DFT results

LDA predicts that hexagonal GaFe₆Mn [P6̄m2] (remark: doubtful) has an electronic DOS in a window of about ±0.4 eV centered on the Fermi energy of 1.089 states/eV per atom, a near-EF spin polarization of -0.62 % and a largest local magnetic moment (spin contribution) of 2.279 μB.
PBEsol gives copper on the nickel site (Cu_Ni) in rhombohedral NiIr [R3̄m] (1 in every 16 substituted) an electronic DOS in a window of about ±0.4 eV centered on the Fermi energy of 1.494 states/eV per atom.
PBEsol predicts that nickel on the cobalt site (Ni_Co) in cubic FeCo₂Si [Fm3̄m] (1 in every 16 substituted) has an electronic DOS in a window of about ±0.4 eV centered on the Fermi energy of 1.050 states/eV per atom, a near-EF spin polarization of -62.96 %, a total magnetic moment per cell of 41.05 μB and a largest local magnetic moment (spin contribution) of 2.756 μB.
HSE06 predicts that gold on the molybdenum site (Au_Mo) in tetragonal MoTaN [P4/nmm] (1 in every 8 substituted) has an electronic DOS in a window of about ±0.4 eV centered on the Fermi energy of 0.281 states/eV per atom.
HSE06 predicts that Cu3PtZn [C2/c] has an electronic DOS in a window of about ±0.4 eV centered on the Fermi energy of 0.244 states/eV per atom.
r²SCAN predicts that nickel on the palladium site (Ni_Pd) in tetragonal Pd₂Ti [I4/mmm] (1 in every 18 substituted) has an electronic DOS in a window of about ±0.4 eV centered on the Fermi energy of 0.611 states/eV per atom.
r2SCAN+D3(BJ) predicts that bismuth on the tellurium site (Bi_Te) in 1T-niobium ditelluride (doped with 5.56% bismuth) (remark: doubtful: the cells may differ in a second way, such as a distortion that only some of them made, so their differences needn't come from the stated change) has an electronic DOS in a window of about ±0.4 eV centered on the Fermi energy of 0.451 states/eV per atom.
optB88-vdW predicts that a neutral aluminum-on-titanium antisite (Al_Ti) (site 1 of 2) in rhombohedral AlTi₂C [R3m] (supercell of 64 atoms) has an electronic DOS in a window of about ±0.4 eV centered on the Fermi energy of 0.465 states/eV per atom.